Simulation summary

formula & symmetry & case & functional & result \\
\hline
Ag & Fm-3m & +3% uniaxial strain along [110], other dimensions held & PBEsol & average nearest-neighbor distance 2.865 Å; d$_{min}$(Ag–first shell) 2.865 Å; longest Ag bond length in the first coordination shell 2.950 Å \\
As3 I3 P2 Ti2 & #8 & uniaxial ε_[010] = +3%, ε$_{⊥}$ = 0 & PBE+D3(BJ) & average nearest-neighbor distance 2.453 Å; d$_{min}$(As–first shell) 2.246 Å; longest As bond length in the first coordination shell 2.935 Å \\
Cr1 Mo3 N4 & #187 & under biaxial strain of +1.6% in the (0001) plane, other dimensions fixed & PBEsol & average nearest-neighbor distance 2.116 Å; d$_{min}$(N–first shell) 2.061 Å; longest N bond length in the first coordination shell 2.213 Å \\
Br1 In3 O4 & #123 & with the lattice vectors of In$_{3}$O$_{4}$Cl & PBEsol & average nearest-neighbor distance 2.278 Å; mean bond length between the Br site and its 22 nearest neighbours 3.572 Å \\
Ga2 Zr3 & #127 & shear strain of +1.5% between the [100] and [001] directions & r2SCAN & average nearest-neighbor distance 2.708 Å; d$_{min}$(Zr–first shell) 2.771 Å; longest Zr bond length in the first coordination shell 3.706 Å \\
Mo3 S1 Se7 W1 & - & nanosheet, biaxial in-plane strain ε = -1% & r2SCAN & average nearest-neighbor distance 2.492 Å; out-of-plane distance between the outermost atoms 3.425 Å; d$_{min}$(Se–first shell) 2.520 Å; longest Se bond length in the first coordination shell 2.538 Å \\
L12 LaPb$_{3}$ & - & under biaxial strain of +2% in the (001) plane, other dimensions fixed & r2SCAN & average nearest-neighbor distance 3.534 Å; d$_{min}$(La–first shell) 3.534 Å; longest La bond length in the first coordination shell 3.569 Å \\
CsCl-type GdCd & #221 & with the lattice vectors of GdMg & PBEsol & average nearest-neighbor distance 3.273 Å; mean bond length between the Cd site and its 8 nearest neighbours 3.273 Å \\
Mo1 Se4 V1 & #187 & with the lattice vectors of MoVS$_{4}$ & PBE+D3(BJ) & average nearest-neighbor distance 2.455 Å; mean bond length between the Se site and its 3 nearest neighbours 2.455 Å \\
ordered SnTe$_{0.5}$S$_{0.5}$ & #123 & with the lattice vectors of Pb$_{2}$TeS & PBEsol & average nearest-neighbor distance 3.103 Å; mean bond length between the Sn site and its 6 nearest neighbours 3.104 Å \\
Ba2 Mo1 Ni1 O6 & #225 & with the lattice vectors of Sr$_{2}$NiMoO$_{6}$ & PBEsol & average nearest-neighbor distance 2.085 Å; mean bond length between the Ba site and its 12 nearest neighbours 2.760 Å \\
Ge4 Si7 Sn1 & #8 & uniaxial ε_[010] = +2.25%, ε$_{⊥}$ = 0 & r2SCAN & average nearest-neighbor distance 2.401 Å; d$_{min}$(Si–first shell) 2.341 Å; longest Si bond length in the first coordination shell 2.548 Å \\